Within optB88-vdW//rev-vdW-DF2, the reaction MoOCl4* → MoCl4* + O* on Si-terminated tetragonal MoSi2(112) precovered with 6.5 Cl per nm² (1.24 nm² cell) (remark: the same calculation in rev-vdW-DF2 missed its lab check on clean surfaces' barriers; the surface itself rearranges; the layer rearranges into a higher form than its reference, and a lower one may exist; an adsorbed state may be short-lived; may include a further rebuilding of the surface; the barrier may be far too high, as the top wasn't joined to the reactant; no saddle, as the path falls straight to the products) is found to have an energy of the highest point on the proposed path relative to the adsorbed reactant of 0.61 eV.